According to rev-vdW-DF2, the decomposition of surface-bound CH3CH2I to surface-bound C2H5 and I on Mo(110) with 2.7 coadsorbed CH2CHCH2 per nm² (lateral cell area: 1.12 nm²) (remark: this method missed its lab check on clean surfaces' barriers; any barrier to entering the layer is left out) has an energy of the activated complex relative to the reactant in the gas phase of -0.83 eV.
At the HSE06 on r2SCAN geometries level, an O atom (bonded to 2 Ga and 1 Zn at 1.84 to 2.14 Å) in amorphous multicomponent oxide with In, Ga and Zn cations in a mole ratio of 2:3:1 (melt-quench model no. 4, without defects) (remark: such values missed their lab check; a learned potential made the glass) shows a ¹⁷O quadrupolar coupling constant C_Q of 3.95 MHz.
According to TASK on r2SCAN geometries, bulk GaP (F-43m) in which 3.12% of the phosphorus sites are occupied by silicon (impurity density 7.7×10²⁰ cm⁻³) (periodically doped with neutral impurities, r2SCAN cell parameters from before doping, excluding SOC) (remark: not checked against measurements) has an energy of the VBM above the Fermi level for the undoped host at the same hole concentration, assuming rigid bands of 0.229 eV and a DOS at the Fermi level in the rigid-band approximation (undoped host, same hole density) of 5.2e+21 per eV per cm³.
According to CCSD(T)//ωB97X-D3(BJ), the gas-phase dissociative electron attachment e⁻ + PMe2(tBu) → PMe2 + tBu⁻ (remark: not checked against measurements) has a thermodynamic threshold energy at 0 K of 2.89 eV.
According to r2SCAN, Al substituting for Ta in a stack of amorphous Ta2O5 sandwiched between TiN(001) electrodes, with 5.2 nm⁻² of excess O (7-fold O-coordinated site in a-Ta2O5, 10.0 Å from the electrode's outermost plane at interface 1, 8.6×10¹³ cm⁻²) (remark: one site in one model) has a defect charge state with E_F aligned to the electrode Fermi level of -2 e, a number of electrons the electrode gains from the defect, from Bader analysis of -0.57, a Bader charge of the Al atom of 2.60 e and a shortest bond length of the Al atom, to O of 1.810 Å.
At the r2SCAN on HSE06 geometries level, the Cl_C–Sc_Si complex in 4H-silicon carbide [P63mc, No. 186] (4H polytype, charge -1, spin 1/2, on the hexagonal site of C and the quasi-cubic site of Si, about C1 symmetry, nucleus: C with 4 Si at 1.84 to 1.90 Å, 1.84 Å from the atom with the most spin) shows a site spin magnetisation (Voronoi-cell integration) of 0.027 electrons.
At the PBEsol level, the band of the bend of OH bonded to Ru and Si (one mode per cell) at the reacting site before the step O-Ru(EtCp)* + N2H4 → O-Ru(NHNH2)* + EtCpH (earlier: Ru(EtCp)(dmpd) binds at O-H and loses dmpd as Hdmpd; dmpd = 2,4-dimethylpentadienyl) on Q³ α-cristobalite SiO2(101) surface (4.9 SiOH nm⁻²) (A_cell = 1.6 nm²) (remark: not checked against measurements; another conformer than in r2SCAN+rVV10; rough, from few k-points) shows a per-cell infrared absorption intensity summed over x and y in the surface plane of 95 km/mol.
At the r2SCAN+rVV10//rev-vdW-DF2 level, the decomposition of surface-bound AlCl3 to surface-bound AlCl2 and Cl on Ir(111) with 4.8 coadsorbed AlCl per nm² (lateral cell area: 1.03 nm²) (remark: the same calculation in rev-vdW-DF2 missed its lab check on clean surfaces' barriers; an adsorbed state may be short-lived) shows an activation energy (E_a) relative to the adsorbed reactant state of 0.37 eV.